Computed values

r2SCAN run on tetragonal Ru2VTa (#123) (remark: doubtful: it includes the strain energy of another functional's geometry) finished: formation enthalpy = -0.31 eV atom⁻¹